First-principles data

crystal & case & functional & remark & Bader charge of the attacked Si [e] & Bader charge of the leaving C [e] \\
\hline
porous methylated silica glass (SiCOH) containing two CH3 groups per three Si (modeled by Si27C18O45H54) & reaction Si-CH3 + HF → Si-F + CH4 of one molecule with one Si-CH3 bond, at one 1.83 Å bond picked as typical, with the attacked Si bonded to 3 O and 1 C, and the leaving C to 3 H and 1 Si at angles of 110°, 110° and 112° to the bond, before the molecule comes & r2SCAN+rVV10 & the glass is a bond-switching model & 3.16 & -0.74 \\
amorphous SiCN:H dielectric whose H atomic fraction is 39% (represented by Si36N22C28H54) & reaction Si-C + H2S → Si-SH + H-C of one molecule with one Si-C bond, at one 1.84 Å bond picked as typical, with the attacked Si bonded to 2 N and 2 C, and the leaving C to 2 H and 2 Si at angles of 106°, 113° and 114° to the bond, before the molecule comes & r2SCAN+rVV10 & the glass is a bond-switching model & 2.92 & -1.45 \\